Calculated properties

Crystal; Space group; Functional; Remark; E_form [eV/atom]
tetragonal barium zirconium lead oxide Ba2ZrPbO6; P4/mmm; PBEsol; doubtful: it includes the strain energy of another functional's geometry; -2.59